When Cu2EuLiP2 (P-3m1, #164) is calculated with DFT-r2SCAN, the bulk modulus B0 is 87 GPa.